Q: What does DFT (PBEsol) give for KLiSn4Br10 (space group I422, #97) (on the lattice of KLiSn4I10) (remark: doubtful)?
A: The electron effective mass m* is 0.46 m_0.